Formula	Space group	Theory	Result
CsNa<sub>3</sub>Hg	P2<sub>1</sub>/m, no. 11	r2SCAN	Na–Hg nearest-neighbor distance 3.17 Å; Cs–Hg nearest-neighbor distance 3.86 Å
Ba<sub>2</sub>CaUO<sub>6</sub>	P2<sub>1</sub>/c, no. 14	r2SCAN	elastic modulus c<sub>46</sub> 2.7 GPa